Simulation summary

With PBE, we obtain for CdHgSe<sub>2</sub> in P3m1, No. 156 (uniaxial [1-100] strain of +1.5%) (remark: without LO-TO splitting) a highest optical phonon frequency at Γ of 168 cm-1.
Calculations on In3V3N8 in P-6 with PET-OMAD-S (machine-learned potential) yield a formation energy of -0.31 eV atom⁻¹.
Calculations on Al<sub>4</sub>PAs<sub>3</sub> in Pmm2, No. 25 with PBE0 yield a theoretical E<sub>g</sub> of 2.73 eV.
Calculations on Hf<sub>2</sub>Zr<sub>2</sub>NbN<sub>5</sub> in I4/mmm, No. 139 (-1% (110) biaxial strain) with PBE yield a theoretical E<sub>g</sub> of 0.00 eV.
With PW91, we obtain for PtNi in R-3m, No. 166 a theoretical E<sub>g</sub> of 0.00 eV. In the lab, Pt0.5Ni0.5 (alloy, disordered fcc, Fm-3m) shows a band gap of 0 eV (a metal, no gap).
Calculations on BiSb<sub>3</sub>SeTe<sub>5</sub> in R3m, No. 160 with MACE-MPA-0+D3(BJ) (machine-learned potential) yield a bulk modulus B<sub>0</sub> of 37 GPa.
Calculations on beryllium mercury zinc sulfide (BeHgZn2S4) in P3m1, No. 156 with HSE06@PBE yield a theoretical E<sub>g</sub>^dir of 1.997 eV.
Calculations on Zr<sub>9</sub>Re<sub>4</sub>Ni in P6<sub>3</sub>/mmc, No. 194 with PBE yield an average volume per atom of 19.9 Å^3/atom.
With GFN1-xTB (tight binding), we obtain for YGa<sub>3</sub>O<sub>6</sub> in R3, No. 146 (-3% (0001) biaxial strain) an average volume per atom of 9.4 Å^3/atom.
Calculations on Pd<sub>3</sub>Au<sub>3</sub>Sn<sub>2</sub> in Pmm2, No. 25 (at 4 GPa) with r2SCAN yield an average volume per atom of 17.0 Å^3/atom.
Calculations on GaSb in Cmcm with r2SCAN+D3(BJ) yield a N(E) within ~0.4 eV of E<sub>F</sub> of 0.366 states/eV per atom.
With PBE, we obtain for NiFe in R-3m, No. 166 (uniaxial [0001] strain of -0.5%) a theoretical E<sub>g</sub> of 0.00 eV.
Calculations on AgCu<sub>5</sub>Sn<sub>2</sub> in Pm, No. 6 with PET-MAD-S 1.6 (machine-learned potential) yield a lowest optical-branch frequency at the BZ center (negative for an imaginary mode) of 70.12 cm-1.
Calculations on Hf<sub>6</sub>CN<sub>5</sub> in C2/m, No. 12 with LDA yield a N(E) within ~0.4 eV of E<sub>F</sub> of 0.260 states/eV per atom.
With r2SCAN, we obtain for zirconium monoarsenide in Fm-3m, No. 225 (remark: doubtful: it includes the strain energy of another functional's geometry) an energy relative to the P63/mmc phase of 66.74 meV per atom.
With SevenNet-l3i5 (machine-learned potential), we obtain for NbSbO<sub>5</sub> in Cc, No. 9 a lowest optical-branch frequency at the BZ center (negative for an imaginary mode) of 108.9 cm-1.
With PBEsol, we obtain for GaAlPSb in Pmm2, No. 25 (lattice fixed to that of GaAlAsSb) a bulk modulus B<sub>0</sub> of 50 GPa.
With optB88-vdW, we obtain for CuScCl4 in P2/m (remark: doubtful) a hole effective mass m<sub>h</sub>* harmonically averaged over directions of 2.172 mₑ.
With PBE+D3(BJ), we obtain for 2H-stannic sulfide in P-3m1, No. 164 an average volume per atom of 22.4 Å^3/atom.
Calculations on BaSrF<sub>2</sub>Cl<sub>2</sub> in Imma, No. 74 with PBE yield a hole effective mass m<sub>h</sub>* harmonically averaged over directions of 1.537 mₑ.
Calculations on Nb<sub>4</sub>C<sub>3</sub>N in Pmm2, No. 25 with LAK (remark: doubtful: it includes the strain energy of another functional's geometry) yield an E − E(Fmm2 ordering) of -0.930 meV per atom.
Calculations on WReO<sub>6</sub> in Cmmm, No. 65 with PBE yield a N(E) within ~0.4 eV of E<sub>F</sub> of 0.216 states/eV per atom.
Calculations on BaInBO<sub>3</sub>F<sub>2</sub> in P-62c, No. 190 with revPBE (remark: doubtful) yield a hole effective mass m<sub>h</sub>* harmonically averaged over directions of 5.234 mₑ.
With PBEsol, we obtain for NaNO2 in Imm2 a longest O bond length in the first coordination shell of 1.267 Å.